Simulation summary

r²SCAN run on ordered In0.25Al0.75As (P3m1) finished: calculated energy gap = 1.54 eV
HSE06 run on CaGa2Si2 (P63/mmc) finished: calculated energy gap = 0.00 eV
HSE06 run on MgCu2GeSeTe3 (Cm), on the lattice of MgCu2SiSeTe3 finished: calculated energy gap = 1.04 eV
HSE06 run on Ga3NP2 (C222) finished: calculated energy gap = 0.93 eV